Computed values

a-Si3N4 with 4.3 NH2/nm² and 4.3 NH/nm², tetrakis(dimethylamido)hafnium adsorbed on a full inhibitor layer of HCOOH (bound by HCOOH + NH2* → CHO2* + NH3; 4.3 per nm²), A = 1.16 nm² per cell by transition-state theory on optB88-vdW//r²SCAN+rVV10 (remark: not checked against measurements; one patch of a glass that a learned potential made; the slab has a lower form; with estimated vibrations) => Arrhenius desorption activation energy of the intact molecule at 250 °C 1.19 eV, log10 of the first-order rate constant for molecular desorption in s⁻¹ at 150 °C 7.3, log10 of the first-order rate constant for molecular desorption in s⁻¹ at 250 °C 10.0, log10 of the first-order rate constant for molecular desorption in s⁻¹ at 350 °C 11.8
non-crystalline SiO2 with 4.1 surface OH groups per square nanometer, bis(cyclopentadienyl)dimethylhafnium adsorbed on a full inhibitor layer of butylphosphonic acid (bound by BuPO3H2 + OH* → PC4H10O3* + H2O; 3.4 per nm²), A = 1.45 nm² per cell by transition-state theory on optB88-vdW//r²SCAN+rVV10 (remark: not checked against measurements; one patch of a glass that a learned potential made; the slab has a lower form; with estimated vibrations) => Arrhenius desorption activation energy of the intact molecule at 250 °C 0.88 eV, log10 of the first-order rate constant for molecular desorption in s⁻¹ at 150 °C 7.3, log10 of the first-order rate constant for molecular desorption in s⁻¹ at 250 °C 9.3, log10 of the first-order rate constant for molecular desorption in s⁻¹ at 350 °C 10.7
Si0.5Ge0.5(100)-p(2×2) (bare surface, buckled dimers), SiHCl3 adsorbed, A = 1.22 nm² per cell by transition-state theory on HSE06-D3(BJ)//r²SCAN+rVV10 (remark: not checked against measurements; one random arrangement of the alloy) => Arrhenius desorption activation energy of the intact molecule at 250 °C 0.56 eV, log10 of the first-order rate constant for molecular desorption in s⁻¹ at 150 °C 9.2, log10 of the first-order rate constant for molecular desorption in s⁻¹ at 250 °C 10.5, log10 of the first-order rate constant for molecular desorption in s⁻¹ at 350 °C 11.4, log10 of the first-order rate constant for molecular desorption in s⁻¹ at 450 °C 12.0
Cu2O(100) with 5.6 bridging OH/nm² (model of native copper oxide), bis(ethylcyclopentadienyl)ruthenium adsorbed on a full inhibitor layer of bis(dimethylamino)dimethylsilane (bound by SiMe2(NMe2)2 + H* → SiC4H12N* + C2H7N; 1.4 per nm²), less one molecule per cell,, A = 1.43 nm² per cell by transition-state theory on HSE06-D3(BJ)//r²SCAN+rVV10 (remark: not checked against measurements; with estimated vibrations) => Arrhenius desorption activation energy of the intact molecule at 250 °C 1.32 eV, log10 of the first-order rate constant for molecular desorption in s⁻¹ at 150 °C 2.5, log10 of the first-order rate constant for molecular desorption in s⁻¹ at 250 °C 5.5, log10 of the first-order rate constant for molecular desorption in s⁻¹ at 350 °C 7.5
amorphous HfO2 with 6.7 F per nm², MoF6 adsorbed, 1.19 nm² cell by transition-state theory on rev-vdW-DF2//r²SCAN+rVV10 (remark: not checked against measurements; includes a rearrangement of the surface; one patch of a glass that a learned potential made; the slab has a lower form) => Arrhenius desorption activation energy of the intact molecule at 250 °C 0.95 eV, log10 of the first-order rate constant for molecular desorption in s⁻¹ at 150 °C 6.7, log10 of the first-order rate constant for molecular desorption in s⁻¹ at 250 °C 8.9, log10 of the first-order rate constant for molecular desorption in s⁻¹ at 350 °C 10.3, log10 of the first-order rate constant for molecular desorption in s⁻¹ at 450 °C 11.4
bare C54-TiSi2(001), tetrakis(dimethylamido)hafnium adsorbed on a full inhibitor layer of butanal (bound by butanal → C4H7O* + H*; 3.8 per nm²), 1.57 nm² cell by transition-state theory on rev-vdW-DF2//r²SCAN+rVV10 (remark: not checked against measurements; the inhibitors move aside, over an unknown barrier; the slab has a lower form; with estimated vibrations) => Arrhenius desorption activation energy of the intact molecule at 250 °C 0.77 eV, log10 of the first-order rate constant for molecular desorption in s⁻¹ at 150 °C 9.9, log10 of the first-order rate constant for molecular desorption in s⁻¹ at 250 °C 11.7, log10 of the first-order rate constant for molecular desorption in s⁻¹ at 350 °C 12.9
non-crystalline Al2O3 with 7.2 surface OH groups per square nanometer, MoO2Br2 adsorbed on a full inhibitor layer of acetylacetone (enol) (bound by Hacac + OH* → C5H7O2* + H2O; 3.6 per nm²), less one molecule per cell,, A = 1.11 nm² per cell by transition-state theory on rev-vdW-DF2//r²SCAN+rVV10 (remark: not checked against measurements; one patch of a glass that a learned potential made; the slab has a lower form; with estimated vibrations) => Arrhenius desorption activation energy of the intact molecule at 400 °C 0.76 eV, log10 of the first-order rate constant for molecular desorption in s⁻¹ at 250 °C 10.6, log10 of the first-order rate constant for molecular desorption in s⁻¹ at 400 °C 12.3
clean Co(0001), MoO2Cl2 adsorbed on a full inhibitor layer of acetylacetone (enol) (bound by Hacac → C5H7O2* + ½ H2; 2.7 per nm²), less one molecule per cell,, A = 1.47 nm² per cell by transition-state theory on r²SCAN+rVV10 (remark: not checked against measurements; with estimated vibrations) => Arrhenius desorption activation energy of the intact molecule at 400 °C 2.39 eV, log10(A_des / s⁻¹) for molecular desorption at 400 °C 17.2, log10 of the first-order rate constant for molecular desorption in s⁻¹ at 250 °C -5.8, log10 of the first-order rate constant for molecular desorption in s⁻¹ at 400 °C -0.6, log10 of the first-order rate constant for molecular desorption in s⁻¹ at 550 °C 2.6